With r2SCAN + SOC, we obtain for Ag2TlLiBr6 (R3) a valence-band spin splitting of 7 meV, a linear-in-k valence-band spin-splitting parameter of 0.09 eV Å and a spin-orbit-induced spin splitting in the conduction band of 0.00 meV.
With r2SCAN, we obtain for Cu5Rh (C2/m) a calculated energy gap of 0.00 eV.
Calculations on Y2ScCu4Ge4 (Immm) with r2SCAN yield an abs. cross section per particle volume (small sphere in water, 400–700 nm) of 12 μm²/μm³ and an abs. cross section per particle volume (small sphere in water, 700–1350 nm) of 5.0 μm²/μm³.
With r2SCAN, we obtain for Al3ZnPt4La2 (P-4m2) (remark: elastically unstable) an elastic tensor component C11 of 134 GPa, an elastic tensor component C12 of 104 GPa, an elastic tensor component C13 of 117 GPa, an elastic tensor component C33 of 145 GPa, an elastic tensor component C44 of 34.6 GPa and an elastic tensor component C66 of -12.4 GPa.
Calculations on MnCrTa (Imma) with r2SCAN yield a magnitude of CQ(Cr) of 4.63 MHz, a highest NQR transition frequency for Cr of 2.47 MHz, an electric field gradient Vzz at Mn of 1.91 ×10²¹ V/m², a η of the EFG at Mn of 0.89, a magnitude of CQ(Mn) of 15.2 MHz and a highest NQR transition frequency for Mn of 4.11 MHz.
Calculations on Hf2C (Pnma) with r2SCAN yield a plasma frequency of 3.36 eV, an rms Fermi velocity ⟨v_F²⟩^(1/2) of 3.64 ×10⁵ m/s, a ρ·λ of 17.0 ×10⁻¹⁶ Ω m², a minimum plasma frequency of 2.71 eV, a largest principal plasma frequency of 4.36 eV and a product of bulk resistivity and mean free path (ρ0λ) along the optimal axis of 10.4 ×10⁻¹⁶ Ω m².
With r2SCAN, we obtain for NaLi2TiF8 (P2/m) a mean atomic volume of 11.6 A^3/atom.
Calculations on AuCu3La2 (Fmmm) with r2SCAN yield a lightness (L*) of 79, a redness (a*) of 17, a color parameter b* of 13 and a chroma in the CIE L*a*b* colour space of 21.
Calculations on Ca2Fe2O7 (Fd-3m) with r2SCAN+U yield a reflectance trough wavelength of 700 nm and a reflectance at the dip of 36 %.
Calculations on NaCdScF6 (P42nm) with r2SCAN + SOC yield a valence-band spin splitting of 0.00 meV and a spin-orbit-induced spin splitting in the conduction band of 0.00 meV.
With r2SCAN, we obtain for Co2YB2C (I4/mmm) a ⟨V_Bader⟩(Y) of 13.0 Å³, a ⟨V_Bader⟩(Co) of 11.8 Å³, a ⟨V_Bader⟩(B) of 6.9 Å³ and a ⟨V_Bader⟩(C) of 14.0 Å³.
With r2SCAN+rVV10, we obtain for Co2CsSe3 (Cmcm) a mean atomic volume of 26.4 A^3/atom.